DFT results

PBEsol predicts that ordered SrMnSn0.5Ge0.5 (Imma) (remark: not the ground state; doubtful: the cell and its end members may not have kept one structure) has an excess enthalpy over a mechanical mixture of P4/nmm SrMnSn and P4/nmm SrMnGe of 29.77 meV atom⁻¹.